Compound, Case, Functional, Result
atomic hydrogen on clean p(2×2)-reconstructed Si(100) with asymmetric dimers, coverage 0.85 per nm², r2SCAN+rVV10, minimum H-Si distance between adsorbate H and surface Si 1.49 Å
atomic H adsorbed on Si-terminated CoSi2(111) precovered with 3.6 CO per nm², 1.12 nm² cell, rev-vdW-DF2, nearest surface Si distance from adsorbate H 1.50 Å